Calculated properties

formula  symmetry  case  method  remark  result
Zr2TiGeO8  Cm, monoclinic  -  SCAN  -  computed largest gap near EF 3.473 eV; computed electronic gap between occupied and empty levels 3.473 eV
GeTe  -  sheet  DFT-LDA  doubtful  conduction-band effective mass 0.07 m_e
ordered Ga0.8Al0.2P0.2As0.8  I-4m2, tetragonal  -  GGA-PBEsol  -  lattice parameter a 3.978 Å; c-axis length 28.05 Å; ρ 4.764 g/cm3; avg. NN distance rNN 2.427 Å; min. internuclear distance 2.386 Å
Cr2SbTe  P-6m2, hexagonal  -  DFT-LDA  -  N(E) within ~0.2 eV of EF 0.589 states/eV per atom; average Fermi velocity 3.946 10⁵ m/s; spin polarization near EF 29.51 %; maximum spin magnetic moment on a single atom 3.309 μB
Cd2Sn2As3P  C2  -  GGA-PBE  -  polycrystalline transverse sound velocity 2.142 km s⁻¹; Debye temperature from elastic constants 232.8 K
β-Ge3N4  P63/m  (0001) surface, 4.7 Å film  WC  -  ionisation energy 6.2 eV
SnCSi22  P1, triclinic  -  r²SCAN  -  average distance between C and its 4 nearest neighbours 1.992 Å
ScGaMgO4  R3m  (11-20) surface, 8.3 Å film  revTPSS  -  computed E_gap 3.2 eV